Simulation summary

Task: estimate the DFT (r2SCAN) result for YCu4Zn (F-43m, cubic).
Answer: plasma energy 4.75 eV, r.m.s. Fermi speed 5.48 ×10⁵ m/s and ρλ 12.3 ×10⁻¹⁶ Ω m²

Q: What does DFT (r2SCAN) give for Ca3Ge5 (Cmcm)?
A: The plasma energy is 3.15 eV, the r.m.s. Fermi speed is 4.96 ×10⁵ m/s, the ρλ is 26.1 ×10⁻¹⁶ Ω m², the plasma frequency along the direction where it is lowest is 2.69 eV, the largest principal plasma frequency is 3.45 eV and the ρλ along the most favorable axis is 22.6 ×10⁻¹⁶ Ω m².

Task: estimate the DFT (r2SCAN) result for Ca2Rh4PtSb3 (P-4m2).
Answer: plasma energy 3.14 eV, r.m.s. Fermi speed 3.15 ×10⁵ m/s, ρλ 16.9 ×10⁻¹⁶ Ω m², plasma frequency along the direction where it is lowest 2.42 eV, largest principal plasma frequency 3.45 eV and ρλ along the most favorable axis 14.2 ×10⁻¹⁶ Ω m²

Q: What does DFT (r2SCAN) give for IrCuSn4 (I4/mcm, tetragonal)?
A: The plasma energy is 2.36 eV, the r.m.s. Fermi speed is 4.66 ×10⁵ m/s, the ρλ is 46.1 ×10⁻¹⁶ Ω m², the plasma frequency along the direction where it is lowest is 1.98 eV, the largest principal plasma frequency is 2.99 eV and the ρλ along the most favorable axis is 28.9 ×10⁻¹⁶ Ω m².

Q: What does DFT (r2SCAN) give for Hf2Rh3In2 (R-3m, rhombohedral)?
A: The plasma energy is 3.54 eV, the r.m.s. Fermi speed is 5.69 ×10⁵ m/s, the ρλ is 23.6 ×10⁻¹⁶ Ω m², the plasma frequency along the direction where it is lowest is 3.31 eV, the largest principal plasma frequency is 3.94 eV and the ρλ along the most favorable axis is 18.7 ×10⁻¹⁶ Ω m².

Task: estimate the DFT (r2SCAN) result for TiTaFeRu (F-43m, cubic).
Answer: plasma energy 3.97 eV, r.m.s. Fermi speed 4.49 ×10⁵ m/s and ρλ 14.4 ×10⁻¹⁶ Ω m²

Q: What does DFT (r2SCAN) give for AuGe (P63/mmc, hexagonal)?
A: The plasma energy is 7.51 eV, the r.m.s. Fermi speed is 11.4 ×10⁵ m/s, the ρλ is 10.1 ×10⁻¹⁶ Ω m², the plasma frequency along the direction where it is lowest is 7.11 eV, the largest principal plasma frequency is 7.70 eV and the ρλ along the most favorable axis is 9.59 ×10⁻¹⁶ Ω m².

Task: estimate the DFT (r2SCAN) result for Sr2Pd3Ga4Si (P-4m2, tetragonal).
Answer: plasma energy 4.47 eV, r.m.s. Fermi speed 5.69 ×10⁵ m/s, ρλ 14.7 ×10⁻¹⁶ Ω m², plasma frequency along the direction where it is lowest 2.17 eV, largest principal plasma frequency 5.25 eV and ρλ along the most favorable axis 10.8 ×10⁻¹⁶ Ω m²

Q: What does DFT (r2SCAN) give for Cu2TiIn (P63/mmc, hexagonal)?
A: The plasma energy is 3.02 eV, the r.m.s. Fermi speed is 3.65 ×10⁵ m/s, the ρλ is 20.4 ×10⁻¹⁶ Ω m², the plasma frequency along the direction where it is lowest is 2.74 eV, the largest principal plasma frequency is 3.52 eV and the ρλ along the most favorable axis is 14.4 ×10⁻¹⁶ Ω m².

Task: estimate the DFT (r2SCAN) result for BaSrIn2 (P4/mmm, tetragonal).
Answer: plasma energy 4.52 eV, r.m.s. Fermi speed 7.65 ×10⁵ m/s, ρλ 18.9 ×10⁻¹⁶ Ω m², plasma frequency along the direction where it is lowest 3.20 eV, largest principal plasma frequency 5.06 eV and ρλ along the most favorable axis 14.8 ×10⁻¹⁶ Ω m²

Task: estimate the DFT (r2SCAN) result for HoPtAs (P63/mmc).
Answer: plasma energy 3.09 eV, r.m.s. Fermi speed 5.82 ×10⁵ m/s, ρλ 31.6 ×10⁻¹⁶ Ω m², plasma frequency along the direction where it is lowest 2.70 eV, largest principal plasma frequency 3.74 eV and ρλ along the most favorable axis 19.5 ×10⁻¹⁶ Ω m²

Task: estimate the DFT (r2SCAN) result for La8PtZn2 (C2/m, monoclinic).
Answer: plasma energy 2.21 eV, r.m.s. Fermi speed 2.45 ×10⁵ m/s, ρλ 26.7 ×10⁻¹⁶ Ω m², plasma frequency along the direction where it is lowest 1.97 eV, largest principal plasma frequency 2.52 eV and ρλ along the most favorable axis 20.5 ×10⁻¹⁶ Ω m²

Q: What does DFT (r2SCAN) give for Na2Tl3OsO6 (C2/m)?
A: The plasma energy is 1.37 eV, the r.m.s. Fermi speed is 2.40 ×10⁵ m/s, the ρλ is 68.1 ×10⁻¹⁶ Ω m², the plasma frequency along the direction where it is lowest is 0.88 eV, the largest principal plasma frequency is 1.97 eV and the ρλ along the most favorable axis is 35.2 ×10⁻¹⁶ Ω m².

Task: estimate the DFT (r2SCAN) result for ScFeB4 (Pbam, orthorhombic).
Answer: plasma energy 2.66 eV, r.m.s. Fermi speed 3.19 ×10⁵ m/s, ρλ 24.5 ×10⁻¹⁶ Ω m², plasma frequency along the direction where it is lowest 2.51 eV, largest principal plasma frequency 2.79 eV and ρλ along the most favorable axis 23.3 ×10⁻¹⁶ Ω m²

Task: estimate the DFT (r2SCAN) result for IrPt3Zn4 (P4/mmm).
Answer: plasma energy 6.69 eV, r.m.s. Fermi speed 9.12 ×10⁵ m/s, ρλ 10.5 ×10⁻¹⁶ Ω m², plasma frequency along the direction where it is lowest 6.67 eV, largest principal plasma frequency 6.74 eV and ρλ along the most favorable axis 10.4 ×10⁻¹⁶ Ω m²

Q: What does DFT (r2SCAN) give for Ce7Ni3 (P63mc, hexagonal)?
A: The plasma energy is 1.07 eV, the r.m.s. Fermi speed is 0.75 ×10⁵ m/s, the ρλ is 35.5 ×10⁻¹⁶ Ω m², the plasma frequency along the direction where it is lowest is 1.01 eV, the largest principal plasma frequency is 1.19 eV and the ρλ along the most favorable axis is 30.9 ×10⁻¹⁶ Ω m².